According to DFT-LDA, Mn4Nb2O9 (P-3c1) (remark: in its own antiferromagnetic order) has a net spin moment of 0.00 Bohr magnetons per atom. At the RPBE level, hexagonal Ce2O3 shows a net spin moment of 0.40 Bohr magnetons per atom. According to HSEsol, double perovskite Ba2NiO6W (remark: in its own antiferromagnetic order) has a net spin moment of 0.00 Bohr magnetons per atom. According to LAK, jacobsite (Fe2MnO4) has a net spin moment of 0.71 Bohr magnetons per atom. In experiments on it, the saturation moment per atom is 0.657 μB (spinel, 0 K). According to PBE0, D03 Fe3Ga (Fm-3m) has a net spin moment of 2.25 Bohr magnetons per atom. At the HSE06+D3 level, BaO11V6 (P6_3/mmc) shows a net spin moment of 0.56 Bohr magnetons per atom. According to AM05, Mn7O12Si (I4_1/acd) (remark: in its own antiferromagnetic order) has a net spin moment of 0.00 Bohr magnetons per atom. At the OFR2 level, A15 Nb3Ge (Pm-3n) shows a net spin moment of 0.00 Bohr magnetons per atom. At the vdW-DF3-opt2 level, berthierite (FeS4Sb2) (Pnma) shows a net spin moment of 0.00 Bohr magnetons per atom. According to B3LYP, CeClO4W (Pc) has a net spin moment of 0.14 Bohr magnetons per atom. According to PBE0, Ni3P (I-4) has a net spin moment of 0.00 Bohr magnetons per atom. At the B3LYP level, rock-salt EuS (Fm-3m) shows a net spin moment of 3.50 Bohr magnetons per atom. As measured, EuS (Fm-3m) has a saturation moment per atom of 3.44 μB (rock-salt). According to revPBE+D3, MoI2 (Cmce) has a net spin moment of 0.00 Bohr magnetons per atom. According to PBE0, Fe2Ge3 (P-4c2) has a net spin moment of 0.00 Bohr magnetons per atom. At the r²SCAN level, Br3Cr (R-3) shows a net spin moment of 0.75 Bohr magnetons per atom. Measurements on it find a saturation moment per atom of 0.75 μB. According to HSE06+D3, HoMnO3 (P6_3cm) (remark: 4f moments left out) has a net spin moment of 0.27 Bohr magnetons per atom.